DFT results

We ran ωB97X-D3(BJ) on gaseous LaCl3(py)⁻ (doublet, anion of: trichloro(pyridine)lanthanum) and found that its centre-to-ligand La–Cl distance is 2.672 Å, its R_La–N is 2.403 Å, its smallest angle subtended at lanthanum by two bonded chlorine atoms is 110 degrees, its ∠(Cl–La–Cl)_max is 114 degrees, its smallest Cl–La–N valence angle is 105 degrees and its largest Cl–La–N bond angle is 109 degrees.